Computed values

Crystal	Space group	System	Method	Remark	CBM depth below vacuum [eV]
Ga₂Al₃As₂Sb₃	No. 160	(112̄0) facet, 6.3 Å film	DFT-r2SCAN	-	4.80
LiTlSe2	I-42d	(110) surface, 6.3 Å film	DFT (LDA)	-	4.51
Pt3PdS8	R-3m	sheet, 1 layer	rev-vdW-DF2	-	5.28
Al2NP	R3m	(11-20) surface, 8.7 Å film	DFT-PBEsol	-	4.37
HfTi₂SiC₄	No. 156	(112̄0) facet, 6.7 Å film	DFT-PBEsol	-	3.26
K₂CdSnS₄	No. 82	(1 0 0) facet, 18.1 Å film	vdW-DF2	-	4.34
MgInBr₃	No. 62	(0 1 0) facet, 3.9 Å film	DFT-HSE06	-	2.40
fergusonite GdNbO₄	-	(1 1 0) facet, 14.4 Å film	DFT-PBEsol	-	2.37
SnSi₈C	No. 160	(112̄0) facet, 3.8 Å film	DFT (LDA)	-	4.55
MnPd2O6	P-31m	sheet, 1 layer	DFT-r2SCAN	-	6.42
In₄GaP₄Sb	No. 44	(0 1 0) facet, 6.3 Å film	HISS+SOC	-	4.68
ScBi2S4Cl	C2/m	(010) surface, 7.8 Å film	vdW-DF-cx	-	4.51
Sn₃Ge₂S₂Se₈	No. 8	freestanding sheet, 1 layer	rVV10	doubtful	5.81
Ga₆Se₅S	-	freestanding sheet	DFT-HSE06	doubtful	3.37
In₂GaAlSe₆	No. 15	(0 0 1) facet, 5.3 Å film	HISS	-	3.71
KHBr₂	No. 140	(1 0 0) facet, 7.3 Å film	DFT-HSE06	-	1.81
SrCaZn₂Si₂	No. 164	(112̄0) facet, 8.4 Å film	DFT-PBEsol	-	2.81
AgCdAlTe₃	No. 8	(0 1 0) facet, 8.9 Å film	DFT-PBEsol	-	3.91
KLi₂AsBr₆	No. 148	(112̄0) facet, 10.0 Å film	DFT-HSE06	-	3.82
TlNiO3	Pnma	(001) surface, 5.2 Å film	HISS	-	5.72
Y₂CF₂	No. 164	(112̄0) facet, 10.9 Å film	DFT-HSE06	-	1.54
MgV₂Cl₆	No. 12	freestanding sheet, 2 layers	DFT-r2SCAN	not the ground state	2.90
Pt₄SSe₄Te₃	No. 6	freestanding sheet, 1 layer	rVV10	doubtful	4.60
RbInPo	No. 63	(0 0 1) facet, 8.3 Å film	MS0	-	2.78